Calculated properties

lithium zinc silicate (Li₂ZnSiO₄) in Pmn2₁, #31 | r2SCAN meta-GGA | average frequency weighted by the Li partial VDOS: 442 cm⁻¹ | average frequency weighted by the Zn partial VDOS: 187 cm⁻¹ | average frequency weighted by the Si partial VDOS: 583 cm⁻¹ | average frequency weighted by the O partial VDOS: 499 cm⁻¹
ordered CuIn₀.₅Ga₀.₅Se₂ in I4̄, #82 | r2SCAN meta-GGA | average frequency weighted by the Cu partial VDOS: 116 cm⁻¹ | average frequency weighted by the In partial VDOS: 123 cm⁻¹ | average frequency weighted by the Ga partial VDOS: 170 cm⁻¹ | average frequency weighted by the Se partial VDOS: 159 cm⁻¹
rhombohedral iron(III) fluoride | r²SCAN+U | average frequency weighted by the Fe partial VDOS: 281 cm⁻¹ | average frequency weighted by the F partial VDOS: 299 cm⁻¹
KBH4 in P42/nmc | r2SCAN meta-GGA | average frequency weighted by the K partial VDOS: 109 cm⁻¹ | average frequency weighted by the B partial VDOS: 545 cm⁻¹ | average frequency weighted by the H partial VDOS: 1287 cm⁻¹